Calculated properties

1. CsAgO2 (C2/c): MS1 heat of formation -0.8 eV/atom
2. SrMg2Ag4 (I4/mmm, tetragonal): r²SCAN+rVV10 heat of formation -0.2 eV/atom